Simulation summary

Crystal, Case, Method, Remark, Result
a free-standing (010) film of 6 cation layers cut from monoclinic (P21/c) ZrO2, with 4 H2O taken up on each face per 27 Å² cell, one-shot HSE06 on r²SCAN+rVV10 orbitals and geometries, this method missed its lab check; some molecules are loosely bound and turn easily; sensitive to the arrangement of H; the k-mesh can miss a band edge, "ionisation energy (from the bulk band edge, mean of both faces) 7.59 eV"
Pca2_1 Hf0.5Zr0.5O2 (001) slab in vacuum (8 cation layers), "clean slab, polar axis along c, alternating Hf/Zr layers, in-plane lattice constants optimized, areas and face polarity labels taken from the as-cut slab", one-shot HSE06 on r²SCAN+rVV10 orbitals and geometries, "not checked against measurements; the film left that phase as it relaxed, and what it became depends on the search; the k-mesh can miss a band edge", ionisation energy (polarization's positive face) 9.05 eV; ionisation energy (polarization's negative face) 9.04 eV; electron affinity (polarization's positive face) 3.02 eV; electron affinity (polarization's negative face) 3.01 eV; theoretical band gap (counting any surface states) 6.03 eV
nonpolar o-phase (Pbcn) HfO2 (010) film with 4 layers of metal ions and vacuum on both sides, "indexed with a = 4.9 Å, b = 5.7 Å, c = 5.2 Å, no adsorbates", one-shot HSE06 on r²SCAN+rVV10 orbitals and geometries, not checked against measurements; the k-mesh can miss a band edge, ionisation energy (mean of both faces) 8.09 eV; electron affinity (mean of both faces) 2.23 eV; theoretical band gap (counting any surface states) 5.86 eV
freestanding anatase (I41/amd) TiO2 (110) slab with 8 cation layers, clean surface, one-shot HSE06 on r²SCAN+rVV10 orbitals and geometries, not checked against measurements; the k-mesh can miss a band edge, ionisation energy (mean of both faces) 8.00 eV